Zr3Nb2Ge3 [P63/mcm], neutral point defect v_Ge, 32-site supercell
functional: optB88-vdW
density of states within about 0.4 eV of the Fermi level: 0.638 states/eV per atom

NiIn5 [I4/mcm], Pb substituting for In (10-fold site), 1 in 20
functional: LDA
remark: doubtful
density of states within about 0.4 eV of the Fermi level: 0.355 states/eV per atom

GdNiO3 [R-3c], N substituting for O, 8.33% N
functional: PBEsol
density of states within about 0.4 eV of the Fermi level: 0.420 states/eV per atom
spin polarisation near the Fermi level: 6.01 %
net spin moment of the cell: 27.86 μB
largest spin moment on one atom: 6.858 μB

Fe5Al8 [I-43m], As substituting for Al (12-fold site), 1 in 16
functional: PBEsol
density of states within about 0.4 eV of the Fermi level: 0.620 states/eV per atom
spin polarisation near the Fermi level: -45.40 %
net spin moment of the cell: 14.61 μB
largest spin moment on one atom: 1.858 μB

Sc3NiZn2 [C2/m], point defect Pt_Ni, 1 in every 4 substituted
functional: MS1
density of states within about 0.4 eV of the Fermi level: 0.648 states/eV per atom

VCo2Pt [R-3m], neutral point defect Co_Pt, 36-site supercell
functional: r2SCAN
remark: doubtful
density of states within about 0.4 eV of the Fermi level: 0.673 states/eV per atom
spin polarisation near the Fermi level: -50.38 %
net spin moment of the cell: 11.25 μB
largest spin moment on one atom: 1.813 μB

V5RuGa2 [P-4m2], neutral point defect O_i, 32-site supercell
functional: PBEsol
density of states within about 0.4 eV of the Fermi level: 0.875 states/eV per atom

La3ScZn4 [P4/mmm]
functional: r2SCAN+D3(BJ)-ATM
density of states within about 0.4 eV of the Fermi level: 0.933 states/eV per atom

alpha-FeSi2, point defect As_Fe, 1 in every 8 substituted
functional: PBEsol
density of states within about 0.4 eV of the Fermi level: 0.436 states/eV per atom
spin polarisation near the Fermi level: 15.53 %
net spin moment of the cell: 2.736 μB
largest spin moment on one atom: 0.647 μB

Ba2YbReO6 [Fm-3m], point defect As_O, 1 in every 24 substituted
functional: v2-sregTM
density of states within about 0.4 eV of the Fermi level: 0.467 states/eV per atom

Cd2SnSiAs4 [I-42m]
functional: PBEsol
density of states within about 0.4 eV of the Fermi level: 0.155 states/eV per atom

Fe6B2Si [Immm]
functional: optB88-vdW
density of states within about 0.4 eV of the Fermi level: 1.065 states/eV per atom
spin polarisation near the Fermi level: -11.23 %
largest spin moment on one atom: 1.563 μB